DFT (r2SCAN) run on Ca2Cu5Si3 (Ibam) finished: states at the Fermi level per eV per atom of its element (Ca 3d) = 0.35, states at the Fermi level per eV per atom of its element (Cu 3d) = 0.12, states at the Fermi level per eV per atom of its element (Si 3p) = 0.49
DFT (r2SCAN) run on La3Mg4Ni4 (Immm, orthorhombic) finished: states at the Fermi level per eV per atom of its element (La 5d) = 0.86, states at the Fermi level per eV per atom of its element (La 4f) = 0.089, states at the Fermi level per eV per atom of its element (Ni 3d) = 0.31